Computed values

| Formula | Space group | Method | Compression modulus [GPa] |
|---|---|---|---|
| ordered In0.5Al0.25Ga0.25Se | C2 | PBEsol | 9 |
| Mg2Pb3S5 | R-3m | MACE-MPA-0 (machine-learned potential) | 56 |
| Ge1 Os2 Ti1 | Fm-3m | MACE-MPA-0 (machine-learned potential) | 350 |
| Ag1 Cd2 In1 S4 | Cm | r2SCAN | 58 |
| SrRhZn | P-6m2 | PBEsol | 64 |
| Al3 Cu1 P2 Te2 | P-4m2 | PET-OMat-S+D3(BJ) (machine-learned potential) | 71 |
| Ag1 Ba2 O6 Sb1 | I4/m | SevenNet-l3i5 (machine-learned potential) | 91 |
| ordered Cd0.25Zn0.75Se0.25Te0.75 | Amm2 | PBEsol | 49 |
| Y2Ag2TeSSe2 | Cm | PBEsol | 58 |
| YRh2NiB | P4/mmm | PBEsol | 191 |
| Pt6 Si4 Ta1 | P-6m2 | PET-OMat-S (machine-learned potential) | 192 |
| Cs3RbN6Br2 | P4 | PBEsol | 16 |
| In5P4As | I-4m2 | PET-OMAD-S+D3(BJ) (machine-learned potential) | 67 |
| As1 Ba1 K1 | P63/mmc | PBEsol | 29 |
| C1 Li1 Tl1 | F-43m | WC | 82 |
| TiMnIr8 | P4/m | PET-OMat-S (machine-learned potential) | 263 |
| ordered Sc0.5Al0.25Ga0.25N | C2/m | PBEsol | 226 |
| Ag1 Cu1 In1 Zn1 | F-43m | HSE12 | 89 |
| Ag1 Ba2 Ga1 | R3m | PBEsol | 14 |
| ordered Mg0.75Hg0.25O | P4/nmm | SevenNet-0 (machine-learned potential) | 138 |
| Au2 Sr1 Zn2 Zr1 | P-3m1 | PET-OMAD-S (machine-learned potential) | 75 |
| In1 Pt2 Y1 | Fm-3m | PBEsol | 140 |
| Ga8 Ni3 Pd1 | Pm-3m | PBEsol | 120 |
| Al1 Cu1 Ta2 | I4/mmm | PBEsol | 179 |